Simulation summary

At the r²SCAN+SOC level, SrV3O8 (space group C2/m) shows a density of states within about 0.4 eV of the Fermi level of 0.141 states/eV per atom, a largest spin moment on one atom of 0.896 μB and a largest orbital moment on one atom, in size of 0.009 μB.
According to vdW-DF2, a 2D form of ordered InTe0.5Se0.5 (space group P6_3mc) (layer count 2) (remark: doubtful) has an electron affinity of 5.79 eV.
According to AM05, ordered Cd0.6Hg0.4Se(11-20) surface (space group R3m) (8.6 Å slab) (remark: doubtful: it includes the strain energy of another functional's geometry) has a surface energy of 0.29 J/m2.
At the DFT-HSE06 level, MgCdZnTe3 (space group Imm2) shows a calculated band gap of 2.13 eV.
At the DFT-r2SCAN level, a gallium-on-germanium substitution in GeSi2 (space group P6_3/mmc) (1 in every 12 substituted) shows a lattice constant a of 3.871 Å, a lattice constant c of 19.34 Å, a mean distance from the doped site to its 4 nearest neighbours of 2.407 Å and a change in volume per atom of -0.030 %.
At the HISS level, BaMgO2 (space group P4/nmm) shows a calculated band gap of 4.83 eV.
At the BEEF-vdW level, Zr3CN2 (space group P-6m2) shows a density of states within about 0.4 eV of the Fermi level of 0.267 states/eV per atom.
According to PET-MAD-S 1.6 (machine-learned potential), fluorite-type BaF2(1 1 0) surface (10.9 Å slab) has a surface energy of 0.53 J/m2. Experimentally, BaF2 (Fm-3m) has a surface energy of 0.28 J/m² (single crystal, solid-vapour).
According to mBEEF, a neutral vanadium monovacancy in CsVN2 (space group Fd-3m) (32-atom simulation cell) has a net spin moment of the cell of 5 μB and a largest spin moment on one atom of 0.457 μB.
At the DFT-PBEsol level, Fe2Ru3CoAl6 (space group Amm2) shows a volume of 12.4 Å³/atom.
According to PET-OMat-S (machine-learned potential), Hf5VRu4 (space group P4/mmm) (remark: not the ground state) has a lowest optical phonon at the zone centre (negative if imaginary) of 45.19 cm⁻¹.
At the DFT-HSE06 level, Rh substituting for Cu in Cu2O (space group Pn-3m) (1 in 16) shows a calculated widest gap near the Fermi level of 1.262 eV and a calculated gap between filled and empty levels of 1.262 eV. In experiments on undoped Cu2O (Pn-3m), the band gap is 2.1 eV (direct).
At the DFT-r2SCAN level, a selenium-on-antimony substitution (site 3 of 3) in ordered In0.2Ga0.8As0.4Sb0.6 (space group R3m) (1 in every 9 substituted) shows a substitution energy of 0.10 eV.
According to MACE-MPA-0 (machine-learned potential), a neutral lanthanum monovacancy (12-fold site) in La2Al2Ge (space group Cmcm) (supercell size: 30 atoms, reference: pure elements) has a formation energy of 3.41 eV.
According to r²SCAN+D3(BJ), Na substituting for Ca in a sheet of CaS2O6 (1 in 4) has a substitution energy of 5.46 eV.
At the DFT (LDA) level, the (001) surface of LaBiO4 (space group C2/c) (8.3 Å film) (remark: doubtful: it includes the strain energy of another functional's geometry) shows a surface energy of 1.12 J/m2.